{"compound": "MoSn2", "space_group": "#70", "method": "GGA-PBEsol", "cell volume per atom [Å³ per atom]": 20.4}
{"compound": "Zr2Fe8Co13B6", "space_group": "#225", "method": "GGA-PBE", "heat of formation [eV per atom]": -0.24}
{"compound": "In", "space_group": "I4/mmm", "system": "+3% uniaxial strain along [001], other dimensions held", "method": "r²SCAN", "average nearest-neighbor distance [Å]": 3.242, "minimum first-shell distance around In [Å]": 3.242, "maximum distance from In to its first-shell neighbors [Å]": 3.452}
{"compound": "La2Se2HF", "space_group": "#187", "method": "GGA-PBEsol", "calculated minimum direct band gap [eV]": 1.863}
{"compound": "C6H8N2O2", "space_group": "#14", "system": "(001) in-plane biaxial strain of +2.4%", "method": "r2SCAN+D4", "calculated VBM–CBM gap [eV]": 2.42}
{"compound": "Mg2SnGe2O8", "space_group": "#12", "method": "HSE06", "calculated minimum direct band gap [eV]": 4.969, "direction-averaged hole mass mh (harmonic mean) [m0]": 2.734}
{"compound": "V2PdCu", "space_group": "#123", "method": "GGA-PBEsol", "DOS near EF (about ±0.2 eV) [states/eV per atom]": 0.979, "⟨vF⟩ [10⁵ m/s]": 3.125, "GH [GPa]": 77.97, "Young's modulus (Voigt–Reuss–Hill average) [GPa]": 207.7, "elastic modulus C11 [GPa]": 247.9, "elastic modulus C12 [GPa]": 208.3}
{"compound": "Nb7Ni6", "space_group": "#166", "method": "GGA-PBEsol", "cell volume per atom [Å³ per atom]": 14.0}
{"compound": "Rh5Ni", "space_group": "#65", "system": "constrained to the Rh5Pt lattice", "method": "AM05", "DOS near EF (about ±0.2 eV) [states/eV per atom]": 1.810, "near-EF spin polarization [%]": 6.32, "largest atomic spin magnetic moment [Bohr magnetons]": 0.442}
{"compound": "Ag7Cd", "space_group": "#69", "system": "constrained to the Ag7In lattice", "method": "GGA-PBEsol", "DOS near EF (about ±0.2 eV) [states/eV per atom]": 0.261}
{"compound": "TaRuFeIn", "space_group": "#216", "method": "N12", "heat of formation [eV per atom]": -0.23}
{"compound": "U3O8", "space_group": "#65", "system": "optimized from a Cmmm geometry", "method": "BEEF-vdW", "largest atomic spin magnetic moment [Bohr magnetons]": 0.779}
{"compound": "CSe2", "space_group": "#136", "method": "optB88-vdW", "calculated minimum direct band gap [eV]": 2.059}
{"compound": "wurtzite ZnS", "method": "r²SCAN", "heat of formation [eV per atom]": -1.00, "experiment": "ZnS (phase not stated): formation enthalpy -205.98 kJ/mol (298.15 K)"}
{"compound": "Cu2CdSiS4", "space_group": "#5", "method": "r²SCAN", "energy relative to the ordered I-42m structure [meV/atom]": 20.12}
{"compound": "WCo5", "space_group": "Cmmm", "method": "GGA-PBEsol", "heat of formation [eV per atom]": 0.03}